Simulation summary

GGA-PBE run on FeCoB2 in Pmn21 finished: lattice constant a = 2.991 Å, lattice constant b = 5.314 Å, lattice constant c = 3.960 Å, density = 7.196 g/cm³, mean distance to the nearest neighbour = 1.960 Å, shortest distance from Co to its first shell of neighbours = 2.093 Å
r²SCAN run on WMoN2 in Pmma, +1% uniaxial strain along [010] finished: density of states within about 0.2 eV of the Fermi level = 0.406 states/eV per atom, energy relative to the unstrained cell = 1.556 meV/atom, uniaxial stress, positive in tension = 5.089 GPa